DFT results

TaSi in C2/m; DFT-r2SCAN; volume 15.7 Å^3/atom